Computed values

crystal, space group, system, functional, remark, quadrupole coupling eQVzz/h of ⁹¹Zr [MHz], net spin on the atom (in its Voronoi cell) [electrons]
baddeleyite (ZrO2), -, "V_Zr, charge -3, spin 1/2, about C1 symmetry, nucleus: Zr with 7 O at 2.06 to 2.28 Å, 4.08 Å from the atom with the most spin", DD-PBE0 on HSE06 geometries, this charge is never the stable one, -22.4, 0.007
HfZrO4, Pc, "Al on Hf's site next to a vacancy of O, polar orthorhombic phase, Hf and Zr in alternate (001) planes, charge +2, spin 1/2, on the O site with 2 Hf and 2 Zr at a mean 2.19 Å, about C1 symmetry, nucleus: Zr with 6 O at 2.01 to 2.23 Å, 3.22 Å from the atom with the most spin", PBEsol on HSE06 geometries, -, -60.8, -0.004